DFT results

Task: estimate the MACE-MPA-0 (machine-learned potential) result for La5CoSn [P4/mmm, tetragonal] (-3.6% equibiaxial strain in (001)).
Answer: elastic strain energy 19.09 meV atom⁻¹ and mean biaxial stress (tension positive) -3.164 GPa

Task: estimate the PET-OMAD-S (machine-learned potential) result for ZnRhTe [F-43m] (+2.4% biaxial strain in the (110) plane).
Answer: V/N 19.2 Å³/atom

Task: estimate the r2SCAN result for TaVAu4Ni2 [C222, orthorhombic].
Answer: theoretical density 15.46 g/cm3, nearest-neighbor distance averaged over all atoms 2.763 angstrom, lattice parameter along the a axis 5.558 angstrom, unit-cell edge length b 7.904 angstrom, lattice parameter c 5.561 angstrom and ⟨d⟩ from the Au site to its 12 NNs 2.785 angstrom

Task: estimate the r²SCAN+rVV10 result for ScIrPdB2 [I-4m2].
Answer: V/N 12.1 Å³/atom

Task: estimate the HSE06 result for Ba2Bi2O7 [C2/m, monoclinic] (-3.6% equibiaxial strain in (010), other strain components zero).
Answer: computed bandgap energy 2.75 eV

Q: What does HSE06 give for Ag7Pb [Fm-3m, cubic]?
A: The B0 is 76 GPa.

Q: What does r2SCAN give for Sr2RuPt3Si4 [P-4m2, tetragonal]?
A: The E_f is -0.94 eV/atom.

Task: estimate the r2SCAN result for wurtzite magnesium telluride [P63mc, hexagonal] (under uniaxial strain of -4.5% in the [11-20] direction).
Answer: computed min. direct gap 2.974 eV
In the lab, unstrained MgTe (β, wurtzite, P63mc) shows a band gap of 3.49 eV (direct).